DFT results

GGA-PBEsol gives a film, in (111) orientation, of Ir3Nb (~9 Å thick, outermost Ir replaced by Ni) a DOS within ~0.2 eV of EF of 0.790 states/eV per atom.
revPBE gives a (11-20) slab of rhombohedral WTiC2 [R-3m, No. 166] (4.5 Å thick) a DOS within ~0.2 eV of EF of 0.468 states/eV per atom.
DFT-LDA gives a (100) slab of ε-SnAg3 (7.2 Å thick) (remark: doubtful) a DOS within ~0.2 eV of EF of 0.298 states/eV per atom.
GGA-PBE gives the (100) surface of LaCu2Si2 [I4/mmm] (8.3 Å film) a DOS within ~0.2 eV of EF of 0.510 states/eV per atom.
GGA-PBE predicts that alpha-titanium [P63/mmc, No. 194] has a DOS within ~0.2 eV of EF of 1.056 states/eV per atom.
GGA-PBEsol gives a (11-20) slab of hexagonal ZrHf [P-6m2, No. 187] (8.0 Å thick) (remark: doubtful) a DOS within ~0.2 eV of EF of 0.966 states/eV per atom.
GGA-PBEsol predicts that a (110) slab of tetragonal Co3Ru2Si5 [P4/mmm, No. 123] (4.1 Å thick) has a DOS within ~0.2 eV of EF of 0.653 states/eV per atom.
GGA-PBE predicts that a (10-10) slab of rhombohedral CrTiC2 [R-3m, No. 166] (3.4 Å thick) (remark: doubtful) has a DOS within ~0.2 eV of EF of 0.861 states/eV per atom.